1. Co$_3$H$_2$NaO$_{12}$P$_3$ (space group C2/c): r2SCAN+U average Bader volume of Na 8.3 Å3, average Bader volume of Co 9.4 Å3, average Bader volume of H 1.2 Å3, average Bader volume of P 2.8 Å3, average Bader volume of O 13.9 Å3
2. CoRh$_6$V$_2$ (space group Fmmm): r²SCAN V 3d partial density of states at the Fermi level per eV per V atom 0.55, Co 3d partial density of states at the Fermi level per eV per Co atom 0.64, Rh 4d partial density of states at the Fermi level per eV per Rh atom 0.65
3. AlINiO$_6$ (space group P4$_2$nm): r²SCAN B/G ratio 1.81, longitudinal sound velocity v$_L$ 7.85 km/s, shear wave velocity 4.43 km/s, Debye velocity 4.93 km/s, Debye characteristic temperature 680 K, κ$_L$,min 2.0 W/(m·K)
4. BaPt2ZnGa (space group I-4m2): r²SCAN imaginary part of the interband dielectric function at 0.5 eV 33, imaginary part of the interband dielectric function at 0.75 eV 33, imaginary part of the interband dielectric function at 1 eV 30, imaginary part of the interband dielectric function at 1.25 eV 20, imaginary part of the interband dielectric function at 1.5 eV 16, imaginary part of the interband dielectric function at 2 eV 13
5. Pr3RuI3 (space group P21/m): r2SCAN+rVV10 bulk modulus B$_0$ 27 GPa
6. AlP$_2$Pd$_8$ (space group C2/m): r²SCAN electric field gradient (EFG) V$_{zz}$ at aluminum nuclei 1.25 ×10²¹ V/m², quadrupole asymmetry parameter for aluminum 0.65, modulus of the aluminum nuclear quadrupole coupling e²Qq/h 4.43 MHz, highest-frequency Al NQR line 1.24 MHz, electric field gradient (EFG) V$_{zz}$ at phosphorus nuclei -1.28 ×10²¹ V/m², quadrupole asymmetry parameter for phosphorus 0.51
7. Ba$_3$Gd$_2$IrO$_9$ (space group P$\bar{3}$m1): r²SCAN m$_n$* parallel to the (001) plane 0.90 m₀, effective mass of electrons along the crystallographic c axis 1.3 m₀
8. CuLa$_2$Mg (space group P4/mmm): r²SCAN imaginary part of the interband dielectric function at 3 eV 7.4, imaginary part of the interband dielectric function at 5 eV 5.2
9. cesium tetrachlorochromate(II) (Cs$_2$CrCl$_4$) (space group I4/mmm): r2SCAN+U+rVV10 CIELAB lightness 27, CIE 1976 a* coordinate -3, color parameter b* -6, CIELAB chroma 7
10. AgSbO3 (space group C2/m): r²SCAN ∂E$_g$/∂p -35.7 meV/GPa, computed band gap volume deformation potential 3.19 eV, computed slope of the minimum direct gap vs. ln(V/V$_0$) 3.25 eV, hydrostatic bulk modulus 89.4 GPa
11. BaO$_3$V (space group Cm): r2SCAN+U CBM effective mass 1.40 m₀
12. BaS$_3$Ta (space group Pnma): r²SCAN unscreened plasma energy of the conduction electrons 4.20 eV, lowest plasmon frequency 1.46 eV, spectral width of the transmission window above the plasmon 0.54 eV, fraction of incident sunlight absorbed by an opaque specimen 60 %, luminous transmittance T$_{lum}$ for a 10 nm thin film 75 %, energy width ΔE of the hyperbolic window 0.00 eV
13. UNpO5 (space group C2/c): r2SCAN+U first-neighbor distance r(U–O) 1.91 Å, first-neighbor distance r(Np–O) 2.01 Å
14. Cu$_3$GeO$_4$ (space group Pmn2$_1$): r2SCAN+U average QTAIM charge of Cu 0.85 e, average QTAIM charge of Ge 2.43 e, average QTAIM charge of O -1.24 e
15. SrPd4SnP2 (space group P4/mmm): r²SCAN Sr 4d partial density of states at the Fermi level per eV per Sr atom 0.24, Pd 4d partial density of states at the Fermi level per eV per Pd atom 0.31, Sn 5s partial density of states at the Fermi level per eV per Sn atom 0.042, Sn 5p partial density of states at the Fermi level per eV per Sn atom 0.64, P 3p partial density of states at the Fermi level per eV per P atom 0.29
16. Ga$_2$Ir$_4$MgSc (space group P4/mmm): r²SCAN scandium 3d occupation number per atom 1.9, mean energy of the filled scandium 3d states measured from the Fermi level -3.01 eV, iridium 5d occupation number per atom 8.2, mean energy of the filled iridium 5d states measured from the Fermi level -2.76 eV, gallium 4s occupation number per atom 1.2, mean energy of the filled gallium 4s states measured from the Fermi level -7.70 eV
17. InRh$_2$Sc (space group Fm$\bar{3}$m): r²SCAN unscreened plasma energy of the conduction electrons 3.16 eV, lowest plasmon frequency 13.30 eV, −Re(ε)/Im(ε) at a wavelength of 633 nm 0.29, fraction of incident sunlight absorbed by an opaque specimen 45 %, luminous transmittance T$_{lum}$ for a 10 nm thin film 35 %, interband ε$_2$ averaged over 800–2500 nm 38
18. La2PdAg3Sn4 (space group P-4m2): r²SCAN first-neighbor distance r(Ag–Sn) 2.66 Å, first-neighbor distance r(Pd–Sn) 2.71 Å, first-neighbor distance r(La–Sn) 3.51 Å
19. AcBrTe (space group Pnma): r2SCAN+rVV10 hole effective mass along the c axis 0.37 m₀, hole effective mass along the b axis 1.2 m₀, a-axis hole effective mass 2.2 m₀
20. SbSnV$_6$ (space group Pm$\bar{3}$): r²SCAN (remark: metallic, and in good metals electrons carry most of the heat) electronic thermal conductivity from the Wiedemann–Franz law at room temperature 7.3 W/(m·K), B/G ratio 2.65, longitudinal sound velocity v$_L$ 5.98 km/s, shear wave velocity 3.00 km/s, Debye velocity 3.36 km/s, Debye characteristic temperature 407 K, κ$_L$,min 1.1 W/(m·K)
21. Ba$_2$F$_6$Mn (space group I4/mmm): r2SCAN+U electric field gradient (EFG) V$_{zz}$ at barium nuclei 3.06 ×10²¹ V/m², quadrupole asymmetry parameter for barium 0.00, modulus of the barium nuclear quadrupole coupling e²Qq/h 17.5 MHz, highest-frequency Ba NQR line 8.73 MHz, electric field gradient (EFG) V$_{zz}$ at manganese nuclei -3.07 ×10²¹ V/m², quadrupole asymmetry parameter for manganese 0.00
22. Al$_2$InSb$_3$ (space group Cc): r2SCAN+rVV10 bulk modulus B$_0$ 54 GPa
23. Ir$_5$Mo$_3$ (space group Amm2), 193Ir Mössbauer spectrum: r²SCAN mean IS (vs. metallic Ir) 0.75 mm/s
24. Al$_{12}$Ni$_7$Y$_2$ (space group P$\bar{6}$): r²SCAN interband ε$_2$ averaged over 800–2500 nm 39
25. HgGa2Po4 (space group I-4): r2SCAN+rVV10 electric field gradient (EFG) V$_{zz}$ at polonium nuclei -41.6 ×10²¹ V/m², quadrupole asymmetry parameter for polonium 0.61
26. CsKO (space group R3m): r2SCAN+rVV10 shifted to the HSE06 gap ordinary refractive index at 589 nm 1.98, RI at 589 nm (along c) 1.96
27. Ge$_2$IrMg$_2$ (space group P4/mbm): r²SCAN resistivity × MFP, worst axis 36.3 ×10⁻¹⁶ Ω m²
28. Rb2MoCl2F4 (space group C2/m): r2SCAN+U CBM effective mass 21.00 m₀
29. MnFe5 (space group Cm): r²SCAN plasma energy ħω_p 6.00 eV, root-mean-square Fermi velocity 5.11 ×10⁵ m/s, ρ$_{0λ}$ product 9.56 ×10⁻¹⁶ Ω m², ω$_p$,min 5.60 eV, highest plasma frequency ω$_p$ in any direction 6.48 eV, product of resistivity and electron mean free path along the most favourable axis 7.75 ×10⁻¹⁶ Ω m²
30. Ge(SO4)2·2H2O (space group P21/c): r2SCAN+rVV10 convex hull distance ΔE$_{hull}$ 0.0 meV per atom, energy of cohesion 4.19 eV per atom, ρ$_{calc}$ 3.08 g/cm³
31. BaCa$_2$MnSe$_4$ (space group Cmcm): r2SCAN+rVV10 modulus of the calcium nuclear quadrupole coupling e²Qq/h 0.939 MHz, highest-frequency Ca NQR line 0.199 MHz, electric field gradient (EFG) V$_{zz}$ at manganese nuclei -0.79 ×10²¹ V/m², quadrupole asymmetry parameter for manganese 0.54, modulus of the manganese nuclear quadrupole coupling e²Qq/h 6.28 MHz, highest-frequency Mn NQR line 1.79 MHz
32. Cs$_3$Se$_6$Th$_2$Y (space group C2/m): r2SCAN+rVV10 electronic DOS at the Fermi energy 0.51 per eV per atom